Within PBE+D3(BJ), InGa₃Se₄ in P3m1, trigonal (-1.2% axial strain in the [112̄0] direction) is found to have a mean transverse strain of 0.290 %. Ga5AlN6 in R3 (+0.8% uniaxial strain along [0001]) was studied in PBE, where its mean transverse strain equals -0.140 %. Within PBE, Pb₂ZrNbO₆ in P4/mmm, tetragonal (-0.75% axial strain in the [001] direction) is found to have a mean transverse strain of 0.202 %. PbSn₂C₃ in P3m1, trigonal (-2% axial strain in the [0001] direction) was studied in PBEsol, where its mean transverse strain equals 0.361 %. Within rev-vdW-DF2, Ge2Y2Te5 in P-3m1 (-0.5% uniaxial strain along [1-100]) is found to have a mean transverse strain of 0.113 %. Within PBEsol, Ga₃AlAs₄ in R3m, rhombohedral (+1% axial strain in the [11̄00] direction) is found to have a mean transverse strain of -0.232 %. Within PBE, InAlNSb in R3m, rhombohedral (-2.25% axial strain in the [11̄00] direction) is found to have a mean transverse strain of 0.834 %. Within PBEsol, wurtzite ZnSe (+1% axial strain in the [0001] direction) is found to have a mean transverse strain of -0.254 %. Mo₂S₃Se in P3m1, trigonal (-3% axial strain in the [0001] direction) was studied in PBE+D3(BJ), where its mean transverse strain equals 0.170 %. Within PBEsol, Li2TaNbO6 in R-3 (-2% uniaxial strain along [1-100]) is found to have a mean transverse strain of 0.436 %. Within PBE, Al2CS in R-3m (+1% uniaxial strain along [1-100]) is found to have a mean transverse strain of -0.138 %. Within PBE, SiC in R3̄m, rhombohedral (-0.8% axial strain in the [112̄0] direction) is found to have a mean transverse strain of 0.097 %. HfZrO₄ in P4̄m2, tetragonal (-1.6% axial strain in the [110] direction) was studied in PBE, where its mean transverse strain equals 0.362 %. Within PBE, Li2MnF6 in P-31c (+4.5% uniaxial strain along [0001]) is found to have a mean transverse strain of -0.650 %. Within PBEsol, Ti₃W₂Al₁₁ in P4mm, tetragonal (-2.4% axial strain in the [110] direction) is found to have a mean transverse strain of 0.391 %. WMo7N8 in P-6m2 (-1% uniaxial strain along [1-100]) was studied in PBEsol, where its mean transverse strain equals 0.240 %.